First-principles data

## Cu6Mg6Ca (C2/m), neutral Cu-site vacancy (V_Cu) (site 1 of 2), relative to the pure elements, supercell of 26 atoms
r2SCAN+D3(BJ) results
remark: doubtful: it includes the strain energy of another functional's geometry
defect formation energy: 1.15 eV

## CoMnO3 (R-3), neutral Mn vacancy, 40-atom cell, from the pure elements
DFT (PBEsol) results
remark: doubtful
defect formation energy: 4.15 eV

## Mg2TiO4 (Pbam), neutral Mg-on-Ti antisite, 28-atom cell, from the pure elements
r2SCAN+D3(BJ) results
defect formation energy: 7.15 eV

## GaInAsSb (Pmn21), neutral As-site vacancy (V_As), relative to the pure elements, supercell of 32 atoms
r2SCAN+SOC results
remark: doubtful: it includes the strain energy of another functional's geometry
defect formation energy: 2.87 eV